First-principles data

SnZr2C MAX phase, r2SCAN-relaxed structure
functional: PBEsol + Boltzmann transport with a constant relaxation time
remark: the same calculation in r2SCAN missed its lab check on Hall coefficients for a constant mean free path; a component's sign depends on the scattering that is assumed
ordinary weak-field Hall coefficient at 295 K (negative if electron-like) (field along a): -4.36 ×10⁻¹⁰ m³/C
ordinary weak-field Hall coefficient at 295 K (negative if electron-like) (field along c): -1.26 ×10⁻¹⁰ m³/C
ordinary weak-field Hall coefficient at 295 K (negative if electron-like) (averaged over directions): -3.33 ×10⁻¹⁰ m³/C